{"formula": "Ga-Zn-O in the amorphous phase (Ga:Zn at. ratio 1:1)", "case": "O atom (bonded to 1 Ga and 3 Zn at 1.86 to 2.09 Å), quenched, defect-free, sample ID 5", "xc": "LAK on r²SCAN geometries", "remark": "such values missed their lab check; a learned potential made the glass", "¹⁷O QCC (C_Q) [MHz]": 3.51}
{"formula": "sinoite (Si2N2O)", "case": "vacancy–C defect pair (V_O–C_N), energetically preferred configuration in each charge state", "xc": "hybrid DFT (HSE06)", "remark": "the supercell may bias an open shell's anisotropy; not checked against measurements", "defect level E(0/-1) − Ev, hydrostatic strain with ΔV/V₀ = -1.5% [eV]": 2.694, "defect level E(0/-1) − Ev, hydrostatic strain with ΔV/V₀ = +1.5% [eV]": 2.625, "thermodynamic transition level ε(0/-1) relative to the valence band maximum under -2% biaxial strain in the (001) plane [eV]": 2.786, "thermodynamic transition level ε(0/-1) relative to the valence band maximum under +2% biaxial strain in the (001) plane [eV]": 2.587, "ε(0/-1) − E_VBM under [100] uniaxial stress at -1% strain [eV]": 2.674, "ε(0/-1) − E_VBM under [100] uniaxial stress at +1% strain [eV]": 2.634}
{"formula": "reaction HMe-amd* → Me-amd* + H* on Co(0001)", "case": "HMe-amd: N,N'-dimethylacetamidine, Me-amd: N,N'-dimethylacetamidinate", "xc": "optB88-vdW//rev-vdW-DF2", "remark": "not checked against measurements", "ΔEr (each adsorbed species calculated separately) [eV]": -0.43}
{"formula": "adsorbed Zn cluster of size n = 4 on Ag(111)", "case": "lowest-lying isomer found, unreacted with the support", "xc": "DFT-PBEsol", "remark": "the same calculation in r2SCAN+rVV10 missed its lab check", "−E_form per atom of the adsorbed cluster, relative to isolated adatoms (positive = stable) [eV]": 0.14, "E_detach (one atom to an isolated adatom) [eV]": 0.14, "E/atom above the bulk metal [eV]": 0.33, "per-atom atomization energy of the supported cluster, to free atoms and the bare surface [eV]": 1.25, "dissociation energy into adsorbed 2-atom and 2-atom clusters [eV]": 0.49}
{"formula": "amorphous phase of InGaZnO4 (3 K/ps quench)", "case": "In atom (with a share of the trapped electrons; neighbours O at 2.14, 2.20, 2.21, 2.24 and 2.65 Å; nearest metal In at 2.67 Å; 5.9 Å from the defect) at interstitial H (charge -1; as a hydroxyl; nearest metals Ga at 2.4 Å, Zn at 2.4 Å, In at 2.5 Å, In at 2.8 Å and Ga at 3.3 Å)", "xc": "DFT (r2SCAN)", "remark": "not checked against measurements; a learned potential made the glass; it may ionize in a larger cell; metals trap two of the electrons, and in HSE06 such forms are almost never as stable as charge +1; includes a lasting rearrangement of the glass; without the cell's charged background, about 0.2 eV higher per unit of positive charge; with the core hole its sign may differ", "In 1s XPS binding energy shift (initial-state approximation) referenced to the mean of all In sites in the defect-free film [eV]": 0.10, "initial-state In 1s core-level binding energy shift relative to the same atom in the defect-free structure [eV]": -0.38}
{"formula": "Si2CN4", "sg": "Aea2", "case": "S-for-N substitution (S_N), lattice site of multiplicity 8 and Wyckoff letter b, bonded to 1 C, bond lengths averaging 1.21 Å", "xc": "hybrid DFT (HSE06)", "closest sulfur–carbon distance, charge state -2 [Å]": 1.81, "S displacement from the ideal lattice site, charge state -2 [Å]": 0.42}
{"formula": "uncovered (110) face of molybdenum", "case": "band of the symmetric Mo-Si stretch of SiH bonded to three Mo (one mode per cell) at the reacting site after the step SiH3(NiPr2) → SiH3* + NiPr2*, lateral cell size 1.1 nm²", "xc": "r²SCAN+rVV10", "remark": "the product may have lower forms", "d_avg of the bonds involved in the stretching mode [Å]": 2.530, "bond-parallel Cartesian force constant k∥ between the two bonded atoms [eV/Å²]": 5.4}
{"formula": "amorphous In-Ga-Zn oxide (In:Ga:Zn = 1:2:1)", "case": "O atom (bonded to 1 In and 3 Ga at 1.87 to 2.41 Å), defect-free, quenched sample 8", "xc": "LAK on r²SCAN geometries", "remark": "such values missed their lab check; a learned potential made the glass", "¹⁷O QCC (C_Q) [MHz]": 3.42}
{"formula": "the reaction NiCp(NO)* → Ni(Cp)* + NO* on Ni/Si-terminated NiSi(111) precovered with 2.6 Si per nm²", "case": "1.16 nm² cell", "xc": "RPBE//rev-vdW-DF2", "remark": "an adsorbed state may be short-lived", "reaction barrier measured from the adsorbed reactant [eV]": 0.05}
{"formula": "interstitial hydrogen near the HfSiO4/Si(001) heterointerface", "case": "within amorphous HfSiO4, 7.6 Å from interface 2 (Si (001), lower face, against HfSiO4), bonding to 1 O for Q = +1 and to 1 Si for Q = -1", "xc": "DFT (r2SCAN)", "remark": "one site in one model; the same calculation in HSE06 missed its lab check", "(+1/-1) charge transition level above the Si VBM [eV]": 0.12}
{"formula": "amorphous In-Zn oxide (In:Zn = 2:1)", "case": "In atom (bonded to 5 O; to 6 O without the defect; 2.61 Å from the defect) at interstitial H (charge -1; as a hydroxyl; nearest metals In at 2.5 Å, Zn at 2.5 Å, In at 2.6 Å, In at 2.7 Å and In at 3.0 Å)", "xc": "HSE06 on r²SCAN geometries", "remark": "such values missed their lab check, which had only other elements; a learned potential made the glass; it may ionize in a larger cell; metals trap two of the electrons, and in HSE06 such forms are almost never as stable as charge +1", "QCC C_Q for In-115 [MHz]": 266}
{"formula": "H loss from adsorbed CH3CH2OH to give CH3CH2O* and H* on Ir(111) after preadsorption of 1.9 C5H5 per nm²", "case": "simulation cell of 1.61 nm² in the surface plane", "xc": "harmonic transition-state theory on rev-vdW-DF2", "remark": "this method missed its lab check on clean surfaces' barriers; the layer has a lower arrangement that the search missed; any barrier to entering the layer is left out", "log10 of the probability of reaction per impinging gas molecule at 300 °C, provided the layer does not block it": -3.0}